First-principles data

We ran transition-state theory on optB88-vdW//r2SCAN+rVV10 (no better than guessing on published processes) on the initial uptake of MoCl5 after the inhibitor butanal (100 Pa; a layer with a one-molecule gap in each cell wherever it stays) on pristine Mo(110) against a β-Si3N4(0001) surface carrying 6.0 OH and 6.0 NH groups per nm² (precursor partial pressure 10 Pa) (remark: r2SCAN+rVV10 missed its lab check on sticking probabilities; first steps on ideal surfaces, not a film's selectivity; the limits are for a further step that takes 1 s or no time; the slab has a lower form; this approach missed its lab check on selectivity; uptake on Mo(110) is rough; uptake on hydroxylated Si3N4 may be too high) and found that its lower limit of log10 of the uptake rate on Mo(110) over that on hydroxylated Si3N4 at 250 °C is -2.9, its lower limit of log10 of the uptake rate on Mo(110) over that on hydroxylated Si3N4 at 400 °C is 0.2, its lower limit of log10 of the uptake rate on Mo(110) over that on hydroxylated Si3N4 at 550 °C is -1.1, its upper-bound estimate of the decadic logarithm of the uptake-rate ratio of Mo(110) to hydroxylated Si3N4 at 250 °C is 4.1, its upper-bound estimate of the decadic logarithm of the uptake-rate ratio of Mo(110) to hydroxylated Si3N4 at 400 °C is 4.2 and its upper-bound estimate of the decadic logarithm of the uptake-rate ratio of Mo(110) to hydroxylated Si3N4 at 550 °C is 4.2.